Simulation summary

With PBEsol on rescaled r2SCAN geometries, we obtain for a free-standing 1.1 nm thick (100) film of CoSi (space group P2_13) (20-atomic-layer slab, both surfaces Co/Si-terminated and cut 0.87 Å above the next Co/Si layer, ordered Cl adlayer on the top surface at 5.2 atoms/nm²) (remark: this method missed its lab check on elements' work functions) a WF (avg. of top and bottom faces) of 4.98 eV.
With optB88-vdW//rev-vdW-DF2, we obtain for the reaction Ni(CH2CHCH2)2(g) + 4 chd(g) → Ni(s) + 4 C6H6(g) + 3 C2H4(g) + 3 H2(g) (chd: 1,3-cyclohexadiene) (remark: this method missed its lab check, putting depositions too far uphill) a reaction energy without zero-point or thermal corrections of -1.22 eV, a reaction free energy ΔG(T = 200 °C, p_i = 1 bar for each gas) of -4.96 eV, a reaction free energy ΔG(T = 300 °C, p_i = 1 bar for each gas) of -5.59 eV and a reaction free energy ΔG(T = 400 °C, p_i = 1 bar for each gas) of -6.23 eV.
Calculations on a single Al adatom on Ru(10-10) with transition-state theory on RPBE with PBEsol's prefactor (remark: the same calculation in r2SCAN+rVV10 missed its lab check on barriers; the program warned about an electronic state; the slab's magnetism may be an artefact) yield a Γ_hop per path in the second easiest direction at 25 °C of 0.00015 s⁻¹, a Γ_hop per path in the second easiest direction at 100 °C of 0.31 s⁻¹, a Γ_hop per path in the second easiest direction at 250 °C of 1800 s⁻¹ and a Γ_hop per path in the second easiest direction at 400 °C of 220000 s⁻¹.
With PBEsol + Kubo-Greenwood, we obtain for randomly placed Ni atoms on Al sites in Ni3Al (space group Pm-3m) (2.9 per 100 lattice sites, or 12% of the Al sites, begun with parallel moments, atoms at rest, averaged over directions, two spin channels in parallel) (remark: the extrapolation to zero broadening is over 20% unsure; spin mixing could raise it; spin-orbit coupling, which is left out, would probably raise it; functionals differ widely on it; any ferromagnetism of this host is weak, and may not be real) a residual resistivity ρ_0 of 36.6 micro-ohm cm and a specific residual resistivity of the defects ρ_0/c of 13 μΩ cm per % of sites.
Calculations on an S atom (in F3S; bonded to 3 F, and to O of the surface) of reacted SF4 (split into F3S (on O) and F (on Al)) on bare (0001) surface of α-Al2O3 (adsorption density 0.73 nm⁻²) with HSE06 ΔSCF on r2SCAN+rVV10 geometries (remark: its lab check passed, but had no case like this; other products may be lower; less sure, as electrons probably drifted into a level that the hole pulls down; functionals disagree widely) yield a BE(S 2p3/2) relative to E_vac of the surface prior to adsorption (single-line experimental calibration) of 175.54 eV.
Calculations on N-on-O substitutional defect near the amorphous HfO2/amorphous In3GaZn2O8 heterointerface (distance to interface 1 = 0.5 Å, in a-In3GaZn2O8, nearest neighbors 1 × Ga, 1 × Hf, 1 × Zn) with HSE06 (remark: one site in one model; a metastable level; the glass itself may hold the carrier; includes a wider rearrangement of the stack; not converged with the cell's size; its depth differs with its charge; this method missed its lab check; includes rebonding) yield a mass-weighted atomic displacement on charge capture or emission, ΔQ (+4/+3) of 18.4 amu^½ Å.
With TASK on r2SCAN geometries, we obtain for heavily doped SiGe (F-43m) with 3.12% substitution of Si by O ([O] = 7.3×10²⁰ cm⁻³) (ordered alloy, neutral dopants in a periodic supercell, undoped r2SCAN lattice parameters, 3m site symmetry, without SOC) (remark: not checked against measurements; another form is close in energy, and other methods may prefer it; one dopant per cell can't show mixed charge states) a number of free charge carriers in the host bands per impurity atom of 0.00.
Calculations on the reaction SiH(CH3)3* → SiH(CH3)2* + CH3* on Ir(111) precovered with 7.8 Cl per nm² (1.03 nm² cell) with r2SCAN+rVV10//rev-vdW-DF2 (remark: the same calculation in rev-vdW-DF2 missed its lab check on clean surfaces' barriers; the saddle has no imaginary mode on a rigid slab; the layer rearranges into a higher form than its reference, and a lower one may exist; the search may have missed a lower arrangement of the layer; the saddle is mainly another motion than the bond's breaking) yield a barrier height from the adsorbed reactant to the transition state of 2.77 eV, an energy of the activated complex relative to the reactant in the gas phase of 2.41 eV and a TS energy shift, covered minus clean surface, gas-referenced of 1.96 eV.
With ωB97M-V/SMD//B3LYP-D4, we obtain for the aqueous cleavage of the Si-Si bond of Si(SiH3)F2-SiH3 (a cluster model of silicon) by water (4 further explicit waters, in pure water, associative path) (remark: this method missed its lab check) a Gibbs free energy of the reactant complex relative to the separated reactants at 25 °C of 23.8 kJ/mol, a first transition-state free energy with respect to infinitely separated reactants (silicon–oxygen bond formation and hydrogen transfer, 25 °C) of 40.2 kJ/mol, a Gibbs free energy change for forming the intermediate adduct from the separated reactants at 25 °C of 26.7 kJ/mol, a free-energy change at 25 °C on going from the separated reactants to the second transition state (in which Si–Si breaks and H is transferred) of 74.0 kJ/mol and a Gibbs energy ΔG of the post-reactive complex relative to the reactants at infinite separation (25 °C) of -103.6 kJ/mol.
Calculations on a Ga atom (bonded to 5 O; to 4 O without the defect; 3.94 Å from the defect) at interstitial H (charge +1; as a hydroxyl; nearest metals Ga at 2.4 Å, Zn at 2.4 Å, Ga at 2.6 Å, Ga at 3.1 Å and Ga at 3.3 Å) in non-crystalline Ga-Zn oxide of metal composition Ga:Zn = 2:1 with HSE06 on r2SCAN geometries (remark: such values missed their lab check; a learned potential made the glass) yield a ⁷¹Ga NMR quadrupolar coupling parameter C_Q of -19.1 MHz.
With r2SCAN+rVV10, we obtain for tungsten substituting for aluminum in AlGaSb2 (space group P-4m2) (chemically ordered alloy) a tungsten Bader net charge at a total defect charge of +1 of 0.57 e and a tungsten Bader net charge at a total defect charge of -1 of 0.40 e.
Calculations on the reaction N-H* + Fe(iPr-amd)2 → N-Fe(iPr-amd)* + HiPr-amd (first ligand exchange; iPr-amd = N,N'-diisopropylacetamidinato) on β-Si3N4(0001) surface with 6.0 NH2/nm² and 6.0 NH/nm² (1.50 nm² surface cell) with HSE06-D3(BJ)//r2SCAN+rVV10 (remark: r2SCAN+rVV10 missed its lab check on barriers) yield an activation energy from the adsorbed state of 0.55 eV, an E_TS − E(separated reactants) of -0.47 eV, a reverse barrier from an intermediate of 0.19 eV and an overall activation energy, largest rise from any state to a later one, with desorption included of 1.19 eV.
With transition-state theory on r2SCAN+rVV10, we obtain for the reaction Si-C + CH3OH → Si-OCH3 + H-C of one molecule with one Si-C bond in OSG (SiCOH) with a Si-CH2-Si to Si-O-Si ratio of 1:3 (Si32C16O48H32 cell) (for one representative 1.86 Å Si–C bond, attacked Si coordinated by 2 O and 2 C, leaving C by 2 H and 2 Si, at 108°, 110° and 118° to the breaking bond) (remark: not checked against measurements; the glass is a bond-switching model; no tunnelling or back reaction) a log10(A/s⁻¹) at 25 °C (ZPE term included in A) of 13.2, a log10 of the rate constant in s⁻¹ from the pre-reaction complex at 400 °C of -5.6, a base-10 logarithm of the per-bond reaction rate in s⁻¹ under equilibrium with the gas phase (p = 1 bar, T = 400 °C) of -8.6, a log10(A/s⁻¹) at 400 °C (ZPE term included in A) of 12.0, a log10 of the rate constant in s⁻¹ from the pre-reaction complex at 900 °C of 1.6 and a base-10 logarithm of the per-bond reaction rate in s⁻¹ under equilibrium with the gas phase (p = 1 bar, T = 900 °C) of -2.9.
Calculations on Si2H6 on CH3-covered, Si-terminated TaSi2(10-12) (CH3 coverage 7.9 nm⁻²) (surface cell area 1.53 nm²) with optB88-vdW//rev-vdW-DF2 (remark: the same calculation in rev-vdW-DF2 missed its lab check on clean surfaces; the surface itself rearranges; an adsorbed state may be short-lived; it may split as it lands; the layer has a lower arrangement that the search missed) yield an adsorption energy ΔE_ads (exothermic negative) of -0.40 eV.
With rev-vdW-DF2, we obtain for the reaction Ti(C6H6)2(g) + (CH3)3CNH2(g) → TiN(s) + 2 C6H6(g) + CH3C(CH2)CH3(g) + 3/2 H2(g) (remark: this method missed its lab check, putting depositions too far uphill) a reaction energy without zero-point or thermal corrections of -2.17 eV, a reaction free energy ΔG(T = 200 °C, p_i = 1 bar for each gas) of -4.10 eV, a reaction free energy ΔG(T = 300 °C, p_i = 1 bar for each gas) of -4.42 eV and a reaction free energy ΔG(T = 400 °C, p_i = 1 bar for each gas) of -4.75 eV.
Calculations on the band of the bend of OH bonded to Hf and Si (mixed with the Si-O stretch of OH bonded to Si; bend of OH bonded to Si; the higher in wavenumber of 2 such; 2 modes per cell) at the reacting site before the step Hf-O-H* + GaMe3 → Hf-O-GaMe2* + CH4 (earlier: HfCl4 binds at O-H and loses Cl as HCl, then H2O replaces the grafted group's Cl with OH, releasing HCl (three times)) on hydroxylated α-cristobalite SiO2(101) (single silanols, 4.9 OH/nm²) (cell area 1.6 nm²) with r2SCAN+rVV10 (remark: such values missed their lab check in r2SCAN+rVV10) yield an ω_harm (intensity-weighted mean) of 1004 cm-1.
Calculations on the removal of one surface atom as ZrCl4(g) on structurally rearranged, initially clean (001) face of monoclinic ZrO2 that has adsorbed 5.6 HCl molecules per square nanometer (1.07 nm² surface cell) with HSE06//r2SCAN+rVV10 (remark: not checked against measurements; a rebuilt layer, which a real surface needn't reach; an upper bound) yield an energy of removal at the most favourable site found, using surface ligands where any are needed of 2.85 eV.
With optB88-vdW//rev-vdW-DF2, we obtain for the reaction Si2H6* → 2 SiH3* on Rh(111) precovered with 2.5 Me-amd per nm² (1.57 nm² cell, Me-amd: N,N'-dimethylacetamidinate) (remark: the same calculation in rev-vdW-DF2 missed its lab check on clean surfaces' barriers; it may split as it lands; the path may rise further; only an estimate, as no saddle converged; further bonds break past the saddle) a barrier height from the adsorbed reactant to the transition state of 0.03 eV.
Calculations on nitrogen substituting for oxygen paired with calcium substituting for yttrium in cubic O3Y2 (charge +2, spin 1, on the Y site with 6 O at a mean 2.28 Å, about C1 symmetry, nucleus: Ca with 5 O at 2.22 to 2.39 Å and 1 N at 2.45 Å, part of the defect, 2.45 Å from the atom with the most spin) with HSE06 (remark: the isotropic part lacks core polarization) yield an isotropic ⁴³Ca hyperfine coupling a of 2.08 MHz and an anisotropic ⁴³Ca hyperfine constant b (A∥ = a + 2b) of -0.79 MHz.
With r2SCAN-D4//ωB97X-D3(BJ), we obtain for the vapor-phase oxidative addition (OA) step RuH2(PF3)3 + HI → RuH3I(PF3)3 (remark: the same calculation in ωB97M-V missed its lab check on transition metals' reaction enthalpies; a species has a lower, rearranged form) a reaction enthalpy ΔH_r (298 K) of -101.7 kJ/mol.
Calculations on a bilayer of GaSe-type Ga2SSe (Se-Ga-Ga-S from the bottom) on GaS midway between AbbA BaaB and AbbA CbbC stacking (sites labeled bottom to top, uppercase for anions and lowercase for cations, strained to the same lattice parameter) with optB86b-vdW (remark: not checked against measurements) yield a potential step (top vacuum minus bottom vacuum) of -245.1 mV.
With PBEsol on HSE06 geometries, we obtain for Mg on Ge's site in diamond-cubic Ge (space group Fd-3m) (at the measured lattice, charge -1, spin 1/2, about Cs symmetry, nucleus: Ge with 4 Ge at 2.45 Å, 3.89 Å from the atom with the most spin) (remark: not fully relaxed; probably depends on the cell's size; sensitive to the k-mesh) an integrated spin magnetization in the atom's Voronoi volume of 0.021 electrons.
Calculations on the band of the rock of CH3 bonded to N (the 2nd highest in wavenumber of 3 such; one mode per cell) at the reacting site after the step SiMe3(NMe2) → SiMe3* + NMe2* on bare MgO(100) (1.4 nm² cell) with rev-vdW-DF2 (remark: such values missed their lab check in r2SCAN+rVV10; the product may have lower forms) yield a vibrational frequency in the harmonic approximation of 1101 cm-1.
Calculations on the recoil ejection of Cu from the surface of initially bare Cu(100), then modified (added Cl: 3.9 per nm²) (kick along the outward normal to the Cu atom, which has 8 Cu-Cu and 1 Cu-Cl bonds to the surface and lies 1.69 Å below the highest atom, 1.01 nm² cell at 0 K, one trajectory after a recoil of 5.417 eV) with r2SCAN molecular dynamics yield an atomic-sphere-projected spin magnetic moment of the copper at 14.24 fs into the trajectory of 0.00 μ_B, an atomic-sphere-projected spin magnetic moment of the copper at 26.28 fs into the trajectory of 0.00 μ_B, an atomic-sphere-projected spin magnetic moment of the copper at 42.24 fs into the trajectory of 0.00 μ_B, an atomic-sphere-projected spin magnetic moment of the copper at 60.02 fs into the trajectory of 0.00 μ_B, an atomic-sphere-projected spin magnetic moment of the copper at 80.7 fs into the trajectory of 0.00 μ_B and an atomic-sphere-projected spin magnetic moment of the copper at 105.93 fs into the trajectory of 0.00 μ_B.